DFT results

DFT-r2SCAN run on Na₂AlBS₄ in #82 finished: energy of formation = -1.11 eV per atom
r2SCAN+rVV10 run on RaSrMg2S4 in Cm finished: energy of formation = -1.99 eV per atom
DFT-r2SCAN run on Sr₂PdH₅ in #107 finished: energy of formation = -0.53 eV per atom
DFT-r2SCAN run on MgIr₃ in #44 finished: energy of formation = -0.28 eV per atom
r2SCAN+rVV10 run on Ca₂SnS₄ in #40 finished: energy of formation = -1.56 eV per atom
r2SCAN+rVV10 run on LuInO₃ in #148 finished: energy of formation = -2.87 eV per atom
r2SCAN+U run on Li₂CrO₃ in #15 finished: energy of formation = -2.25 eV per atom
r2SCAN+rVV10 run on KSc₂Cu₃P₄ in #156 finished: energy of formation = -0.76 eV per atom
DFT-r2SCAN run on magnesium iron hydride in #225 finished: energy of formation = -0.32 eV per atom [lab value: formation enthalpy -232.2 kJ/mol, or -0.2674 eV/atom]
DFT-r2SCAN run on NbVB₂ in #38 finished: energy of formation = -0.83 eV per atom
DFT-r2SCAN run on ZrPtAl in P-62m finished: energy of formation = -1.14 eV per atom
r2SCAN+rVV10 run on Ag₂SeI₆ in #12 finished: energy of formation = -0.05 eV per atom
vdW-DF3-opt2 run on KIrCdH₆ in #160 finished: energy of formation = -0.20 eV per atom
DFT-r2SCAN run on NaCoAs in P4/nmm finished: energy of formation = -0.33 eV per atom
DFT-r2SCAN run on Rb2AgAuH6 in I4/mmm finished: energy of formation = -0.17 eV per atom
r2SCAN+rVV10 run on BaAg₂As₂ in #139 finished: energy of formation = -0.59 eV per atom